Simulation summary

When selenium substituting for boron in BHfNTi in R3m, #160 (doped with 25% selenium) is calculated with GGA-PBE, the density of states within about 0.4 eV of the Fermi level is 0.370 states/eV per atom.
When the neutral titanium vacancy in Te4TiZn in P2/m, #10 (24 atoms/cell) is calculated with GGA-PBE, the density of states within about 0.4 eV of the Fermi level is 0.486 states/eV per atom.
We ran GGA-PBE on a neutral N interstitial in Ti4GaAlC2 in P-6m2 (32-atom cell) and found that its density of states within about 0.4 eV of the Fermi level is 0.438 states/eV per atom.
We ran GGA-PBEsol on cadmium substituting for copper in Cu2Te2Tl in I4/mmm, #139 (1 in every 10 substituted) and found that its density of states within about 0.4 eV of the Fermi level is 0.344 states/eV per atom.
We ran GGA-PBEsol on a neutral N-on-C antisite (site 1 of 2) in Hf4C3N in R-3m (32-atom cell) and found that its density of states within about 0.4 eV of the Fermi level is 0.181 states/eV per atom.
We ran SCAN on antimony substituting for silicon (next to 3 C) in C3GeSi3Sn in P3m1, #156 (1 in every 12 substituted) and found that its density of states within about 0.4 eV of the Fermi level is 0.159 states/eV per atom.
When a neutral interstitial fluorine atom in C3GeSi4 in P-4m2, #115 (32 atoms/cell) is calculated with r²SCAN+SOC, the density of states within about 0.4 eV of the Fermi level is 0.135 states/eV per atom.
We ran LAK on Nb substituting for Ta (site 1 of 3) in TaVN2 in P-6 (16.7% Nb) and found that its density of states within about 0.4 eV of the Fermi level is 0.199 states/eV per atom.
When silicon substituting for aluminum in AlTi in P-6m2, #187 (1 in every 18 substituted) is calculated with GGA-PBE, the density of states within about 0.4 eV of the Fermi level is 1.066 states/eV per atom.
When oxygen substituting for carbon (site 2 of 3) in C5Ti8 in R-3m, #166 (1 in every 20 substituted) is calculated with r²SCAN, the density of states within about 0.4 eV of the Fermi level is 0.456 states/eV per atom.
We ran rev-vdW-DF2 on neutral antisite molybdenum on the sulfur sublattice in MoS2Se2V in P-6m2, #187 (24 atoms/cell) and found that its density of states within about 0.4 eV of the Fermi level is 0.519 states/eV per atom, its net spin moment of the cell is 0.002 μB and its largest spin moment on one atom is 0.001 μB.
We ran DFT-LDA on indium substituting for molybdenum (site 1 of 3) in Mo3NbS8 in Pmm2, #25 (1 in every 6 substituted) and found that its density of states within about 0.4 eV of the Fermi level is 0.492 states/eV per atom.
We ran r²SCAN on Ag3In in C2/m, #12 and found that its density of states within about 0.4 eV of the Fermi level is 0.268 states/eV per atom.
When Al2Cu in P-3m1, #164 is calculated with GGA-PBEsol, the density of states within about 0.4 eV of the Fermi level is 0.254 states/eV per atom.
We ran GGA-PBE on ScBSe3 in I-4m2 (under -1.5% of biaxial strain in the (001) plane (on the ordered crystal's own axes)) and found that its density of states within about 0.4 eV of the Fermi level is 0.233 states/eV per atom.
When aluminum substituting for silicon in CoNi3Si8 in Pm-3m, #221 (1 in every 16 substituted) is calculated with GGA-PBE, the density of states within about 0.4 eV of the Fermi level is 0.205 states/eV per atom.